Computed values

Ir(PF3)3 adsorbed on the Al/Ir-terminated IrAl(110) surface by rev-vdW-DF2 → shortest bond from adsorbate Ir to surface Al 2.56 Å, shortest bond from adsorbate Ir to surface Ir 3.02 Å, longest Ir-P bond length within the adsorbate 2.23 Å, longest F-P bond length within the adsorbate 1.59 Å